compound, symmetry, functional, result
ordered Sc₀.₅Al₀.₅N, "Cm, #8", PBEsol, average distance d_avg from Al to the 6 nearest atoms 2.114 angstrom
ordered YSc₂Al₀.₅In₀.₅N₄, "P1̄, #2", PBE, average distance d_avg from Al to the 6 nearest atoms 2.231 angstrom
ordered Sc₀.₆Al₀.₄N, "C2/m, #12", PBEsol, average distance d_avg from Al to the 6 nearest atoms 2.110 angstrom
ordered Sc₀.₆₂₅Al₀.₁₂₅In₀.₂₅N, "P2, #3", PBEsol, average distance d_avg from Al to the 6 nearest atoms 2.147 angstrom; average distance d_avg from In to the 6 nearest atoms 2.306 angstrom
YSc2AlN4, Cmmm, PBE, average distance d_avg from Al to the 6 nearest atoms 2.170 angstrom